HSE run on intermetallic Y4PdZn2Al(10-10) slab (No. 166), 7.2 Å film finished: DOS near EF (about ±0.2 eV) = 0.683 states/eV per atom
r²SCAN+D3(BJ) run on NaSrVF6 (sodium strontium vanadium fluoride) (No. 149), neutral point defect F_i, 27-atom cell finished: net spin magnetisation per cell = 5 μB, largest atomic spin magnetic moment = 1.427 μB
optB86b-vdW run on SrMnPdAs2 (I-4m2), (100) surface, 8.3 Å film finished: DOS near EF (about ±0.2 eV) = 0.549 states/eV per atom, spin polarization near the Fermi level = -3.94 %, largest atomic spin magnetic moment = 2.571 μB
PET-MAD-S 1.6 (machine-learned potential) run on ZnIn4Ga5 (P1), Li substituting for Ga (site 1 of 5), 1 in 15 (remark: doubtful) finished: substitution energy = -0.70 eV
HSE run on Ba4CaTe5 (barium calcium telluride), (11-20)-cut slab, about 10 Å thick ({110} on the underlying cubic axes) finished: calculated lowest direct bandgap = 2.408 eV
r²SCAN run on intermetallic TiPtNiZn(100) slab (No. 119), 5.7 Å film finished: mean nearest-neighbour (NN) spacing = 2.550 Å, film thickness t from the outermost nuclear positions = 4.212 Å, minimum interatomic distance = 2.461 Å
HISS run on AlGaNAs(100) slab (No. 31), 6.9 Å film finished: calculated Eg = 2.43 eV
MS-B86bl run on Cr2Se2ClI (No. 25) (remark: doubtful) finished: electron band mass = 0.57 m_0
r²SCAN run on WTi3C4 (tungsten titanium carbide) (No. 139) finished: unit-cell parameter a = 4.322 Å, lattice constant c = 8.655 Å
GGA-PBEsol run on RhAsP (P21/c), (010) surface, 11.8 Å film finished: electron work function = 4.96 eV
HSE run on ZnMg2BN3 (No. 139) finished: calculated Eg = 0.90 eV
SevenNet-0 (machine-learned potential) run on Ga4Al3P7 (gallium aluminum phosphide) (No. 44), neutral point defect V_Al (site 2 of 2), 28-atom cell, from the pure elements finished: formation energy = 3.52 eV
GGA-PBEsol run on Zn2CdS2Te (No. 44), point defect P_Te, 1 in 5 (remark: doubtful: it relaxed to a cell whose proportions differ from the given one's by over 8%) finished: net spin magnetisation per cell = 0.192 μB, largest atomic spin magnetic moment = 0.041 μB
HSE run on intermetallic V2Co2Au(100) slab (No. 127), 10.2 Å film finished: calculated Eg = 0.00 eV
DFT-LDA run on HAlTeO5 (No. 15) (remark: doubtful: it includes the strain energy of another functional's geometry) finished: formation enthalpy = -1.80 eV atom⁻¹
DFT-LDA run on Au2BrI (P42cm), sheet, 1 layer (remark: doubtful: it includes the strain energy of another functional's geometry) finished: formation enthalpy = -0.16 eV atom⁻¹